Computed values

compound; space group; case; theory; remark; result; measured
Cu2ZnSiS2Se2; Fmm2; at 8 GPa; HLE16; doubtful; hole conductivity effective mass (directional harmonic mean) 0.649 m_0; -
beta-TeO2; Pbca; under uniaxial strain of -0.8% in the [001] direction; rev-vdW-DF2; doubtful; hole conductivity effective mass (directional harmonic mean) 0.966 m_0; -
GaAlAs2; P-4m2; [100], [001] shear strain component = +1.8%; DFT (PBEsol); -; "hole conductivity effective mass (directional harmonic mean) 0.160 m_0; energy relative to the unstrained structure 1.219 meV per atom; τ 0.952 GPa"; -
BaYLiS3; P21/m; -; TASK; doubtful; hole conductivity effective mass (directional harmonic mean) 1.130 m_0; -
Cs2CdSnTeSe3; Cmc2_1; -; r2SCAN+D3(BJ)-ATM; -; hole conductivity effective mass (directional harmonic mean) 0.686 m_0; -
COSe; R3m; -; rVV10; -; "hole conductivity effective mass (directional harmonic mean) 2.158 m_0; Hill-averaged shear modulus GH 4.89 GPa; Young's modulus E in the Hill approximation 12.46 GPa; elastic stiffness constant C11 13.07 GPa; elastic stiffness constant C12 5.71 GPa"; -
CaSn2Te3; P-3m1; -; DFT (r2SCAN); -; hole conductivity effective mass (directional harmonic mean) 0.129 m_0; -
C7H5As; Pc; -; rev-vdW-DF2; doubtful; hole conductivity effective mass (directional harmonic mean) 1.729 m_0; -
Cu2SiSe3; Cc; -2.4% biaxial strain in the (010) plane, other dimensions held; DFT (PBEsol); -; "hole conductivity effective mass (directional harmonic mean) 0.195 m_0; energy relative to the unstrained structure 13.52 meV per atom; average of the two in-plane principal stresses (tension taken as positive) -4.559 GPa"; -
C4H2N4S4; C2/c; at 3 GPa; r2SCAN+D3(BJ); doubtful; hole conductivity effective mass (directional harmonic mean) 2.391 m_0; -
InAl4Sb4As; I-4; -; DFT (LDA); -; hole conductivity effective mass (directional harmonic mean) 0.180 m_0; -
Al2Ti2O7; C2/c; under 6 GPa pressure; DFT (r2SCAN); doubtful; hole conductivity effective mass (directional harmonic mean) 2.916 m_0; -
Ag2ZnF4; I4/mmm; -; BLYP; -; hole conductivity effective mass (directional harmonic mean) 2.843 m_0; -
Sr3WO6; Fm-3m; -; mBJ; doubtful; hole conductivity effective mass (directional harmonic mean) 2.132 m_0; -
C6H10S2; P2_1/c; -1.5% isotropic strain within the (001) plane; rVV10; -; "hole conductivity effective mass (directional harmonic mean) 1.200 m_0; energy relative to the unstrained structure 0.331 meV per atom; average of the two in-plane principal stresses (tension taken as positive) -0.313 GPa"; -
CaZn2O3; Pmmn; -; DFT (r2SCAN); doubtful; hole conductivity effective mass (directional harmonic mean) 1.341 m_0; -
BeMg4Te5; I-4; -; v2-sregTM; -; hole conductivity effective mass (directional harmonic mean) 0.431 m_0; -
CaHfPb2O6; P4mm; -; DFT (PBEsol); doubtful; hole conductivity effective mass (directional harmonic mean) 1.879 m_0; -
C4H12Br6O4Ta2; P-1; under 1 GPa pressure; HSE12+SOC; doubtful; hole conductivity effective mass (directional harmonic mean) 4.186 m_0; -
alpha-PbO2-type GeO2; Pbcn; -; DFT (PBEsol); doubtful; hole conductivity effective mass (directional harmonic mean) 0.830 m_0; -
Mg3TeSe2; Immm; +2% equibiaxial strain in (010), other strain components zero; OFR2; -; "hole conductivity effective mass (directional harmonic mean) 0.540 m_0; energy relative to the unstrained structure 7.322 meV per atom; average of the two in-plane principal stresses (tension taken as positive) 2.665 GPa"; -
ilmenite-type CaSnO3; -; -; DFT (r2SCAN); doubtful; hole conductivity effective mass (directional harmonic mean) 2.277 m_0; -
ZnAs2Te; R3m; +0.5% isotropic strain within the (0001) plane; v2-sregTM; -; hole conductivity effective mass (directional harmonic mean) 0.255 m_0; -
Pb4ZnSeTe4; R3m; -; DFT (r2SCAN); doubtful: this method may have relaxed the cell to another structure than the given one; hole conductivity effective mass (directional harmonic mean) 2.077 m_0; -
CsGaTe2; Ama2; [100], [001] shear strain component = +2.25%; optB88-vdW; -; hole conductivity effective mass (directional harmonic mean) 0.954 m_0; -
8H-ZnS; -; -1.2% isotropic strain within the (11-20) plane; DFT (r2SCAN); -; "hole conductivity effective mass (directional harmonic mean) 0.452 m_0; energy relative to the unstrained structure 2.655 meV per atom; average of the two in-plane principal stresses (tension taken as positive) -1.708 GPa"; unstrained ZnS (phase not stated): hole mass 0.58 m_e
CdPbCl6; R-3; -; mBEEF; doubtful; hole conductivity effective mass (directional harmonic mean) 2.702 m_0; -
PbZrO3; Amm2; -; PBEsol+U; -; hole conductivity effective mass (directional harmonic mean) 0.589 m_0; -
K2LiGaF6; Fm-3m; under 5 GPa pressure; DFT (r2SCAN); doubtful; hole conductivity effective mass (directional harmonic mean) 2.426 m_0; -
YCdAsO; P4/nmm; -; LDA+SOC; -; hole conductivity effective mass (directional harmonic mean) 0.234 m_0; -
WOBr2I2; P1; -; DFT (LDA); doubtful; hole conductivity effective mass (directional harmonic mean) 1.240 m_0; -
1T-Sc2CCl2; P-3m1; -; DFT (LDA); -; hole conductivity effective mass (directional harmonic mean) 0.940 m_0; -